DFT results

Compound & Symmetry & System & Theory & Work function [eV] \\
\hline
Ni2AgIn2 & - & (11-20) film, about 9 Å thick, with Au for the outermost Ag & HSE06 & 4.34 \\
tetragonal YGe & I4$_{1}$/amd & (0 0 1) slab, d$_{slab}$ = 10.6 Å & PBEsol & 2.63 \\